Computed values

Crystal & Symmetry & Case & Theory & Remark & Result \\
\hline
indium copper oxide (InCuO) & Cmme, #67 & - & PBEsol & doubtful & volume per atom 17.0 Å³/atom \\
Sr2GaTaO6 & I4/m & -1% biaxial strain in the (001) plane & mBJ & doubtful & orientationally averaged effective hole mass (harmonic average) 1.727 m₀ \\
W3Mo4 & R3m & -0.75% uniaxial strain along [0001] & PET-OMAD-S (machine-learned potential) & - & volume per atom 15.5 Å³/atom \\
ordered W$_{0.25}$Mo$_{0.75}$Te$_{2}$ & Pmm2, #25 & (010) in-plane biaxial strain of -1.6% & HSE06@PBE & - & theoretical energy band gap 1.08 eV \\